First-principles data

ordered Ga0.5Al0.5N (space group No. 8), -1.6% equibiaxial strain in (001) by LDA => electron effective mass 0.27 m0
Cd3LaZr2 (space group No. 123) by SevenNet-l3i5 (machine-learned potential) (remark: doubtful: it relaxed to a cell whose proportions differ from the given one's by over 8%) => lowest zone-centre optic mode frequency (negative when imaginary) 50.21 cm-1
Ge2SnTiO6 (space group Fm-3m) by r²SCAN => density ρ 5.546 g cm⁻³, average nearest-neighbor distance 2.107 angstrom, lattice parameter a 7.875 angstrom, ⟨dNN⟩ (Ge site, 12-fold coordination) 2.785 angstrom
AgCu (space group No. 123) by HSE => DOS near EF (about ±0.2 eV) 0.226 states/eV per atom, average Fermi velocity 15.03 10⁵ m/s